[r2SCAN+DMFT at 600 K with no U on the anions, paramagnetic, at long wavelengths] HfVO4 (C2/m): long-wavelength refractive index from DMFT = 2.241
[DFT (r2SCAN)] AgGa3As2Se2 (P-4m2, tetragonal): total magnetic moment per atom = 0.0 μ_B/atom
[r2SCANh] 1:2 ordered perovskite Ba3ZnTa2O9: calculated minimum direct band gap = 5.01 eV, density = 7.97 g/cm³, decomposition energy ΔEd (compound minus competing phases) = -47 meV per atom; vs measured: density = 7.92 g/cm³ (1:2 ordered hexagonal perovskite, theoretical density from lattice parameters)
[DFT (PBEsol)] Ca2InGe2 (P4/mbm, tetragonal): density = 4.83 g/cm³, decomposition energy ΔEd (compound minus competing phases) = 6 meV per atom, electronic density of states at the Fermi level N(EF) = 0.44 per eV per atom